Computed values

Task: estimate the r²SCAN result for silver bismuth gallium sulfide (Ag₂BiGaS₄) in Pmn2₁.
Answer: computed derivative of the smallest direct gap with respect to ln V 1.59 eV and inverse volume compressibility 40.7 GPa

Q: What does HSE06 give for cobalt phosphoselenide (CoPSe) in Pbca?
A: The computed band-gap energy is 1.47 eV.

Q: What does r²SCAN give for Cm₆ZrO₁₂ in R-3?
A: The ⟨V_Bader⟩(Cm) is 16.7 Å³, the mean atoms-in-molecules (AIM) basin volume for Zr is 10.4 Å³ and the mean atoms-in-molecules (AIM) basin volume for O is 14.0 Å³.

Task: estimate the r²SCAN result for HfPd₃ intermetallic in Pm-3m.
Answer: R(450 nm) 63 %, R(550 nm) 61 %, R(633 nm) 56 % and R(650 nm) 55 %

Q: What does HSE06 give for Tl3(CO3)F in P63/m?
A: The computed minimum direct energy gap is 4.00 eV, the computed band gap with SOC is 3.43 eV and the computed lowest direct energy gap with spin–orbit effects is 3.86 eV.

Q: What does r²SCAN give for Y₃MgRu₂ intermetallic in P4/mmm?
A: The ε″ (interband, 0.5 eV) is 75, the ε″ (interband, 0.75 eV) is 30, the ε″ (interband, 1 eV) is 26, the ε″ (interband, 1.25 eV) is 20, the ε″ (interband, 1.5 eV) is 17 and the ε″ (interband, 2 eV) is 15.

Task: estimate the r2SCAN+U result for F1 Mn1 O4 P1 in P2₁/c.
Answer: magnetic moment 0.43 μ_B/atom

Task: estimate the r²SCAN result for CaYIn₄ intermetallic in Pmmm.
Answer: colour parameter L* 83, color coordinate a* 0.00, CIELAB b* 3 and CIE 1976 a,b chroma 3

Task: estimate the r²SCAN result for RbLiSeO4 in P63.
Answer: bulk modulus divided by modulus of rigidity 2.07, P-wave velocity V_P 4.08 km/s, transverse sound velocity 2.21 km/s, average acoustic velocity 2.47 km/s, Debye temperature 288 K and minimum lattice thermal conductivity κ_min 0.73 W m⁻¹ K⁻¹

Task: estimate the r2SCAN+rVV10 result for rubidium mercury telluride (Rb₂HgTe₂) in Ibam.
Answer: average partial charge on rubidium by Bader partitioning 0.79 e, average partial charge on mercury by Bader partitioning 0.09 e and average partial charge on tellurium by Bader partitioning -0.84 e

Q: What does r2SCAN+rVV10 give for C₁₃H₉BrOS in P2₁?
A: The atomic volume is 11.1 Å^3/atom.

Q: What does r²SCAN give for Ca6Ir5Al7 in P63/mcm?
A: The ħω_p (intraband, unscreened) is 2.10 eV, the lowest plasmon energy is 15.36 eV, the α_s (opaque sample) is 46 %, the fraction of daylight transmitted by a 10-nm-thick film is 30 %, the width of the photon-energy range with hyperbolic dispersion is 0.00 eV and the ⟨ε_2^inter⟩ (800–2500 nm) is 33.